First-principles data

compound  case  method  remark  isotropic ¹¹⁹Sn hyperfine coupling a [MHz]  axial ¹¹⁹Sn hyperfine coupling b (A∥ = a + 2b) [MHz]
rutile tin(IV) oxide  Sn-site Ir (Ir_Sn), charge +1, spin 1, about D2h symmetry, nucleus: Sn with 6 O at 2.06 to 2.07 Å, 4.77 Å from the atom with the most spin, mean of 4 alike  DD-PBE0 on HSE06 geometries  the isotropic part lacks core polarization  2.12  -0.23